We ran r²SCAN ΔSCF on r²SCAN+rVV10 geometries on an O atom (in CrHO3; bonded to H and Cr; accepting an H bond from O, donating an H bond to O) of the adsorbed product of the step O-CrO2Cl* + H2O → O-CrO2(OH)* + HCl (earlier: CrO2Cl2 binds at O-H and loses Cl as HCl) on α-cristobalite SiO2(101) with 4.9 single silanols per nm² (coverage 0.61 per nm²) (remark: its lab check passed, but had no case like this; the product may have lower forms; less sure, as electrons probably drifted into a level that the hole pulls down) and found that its O 1s BE (vs. E_vac of the adsorbate-free surface, one-point calibration to experiment) is 537.85 eV, its O 1s binding energy shift relative to the substrate peak is -0.13 eV and its screening component of the substrate-referenced oxygen 1s binding-energy shift is -0.76 eV.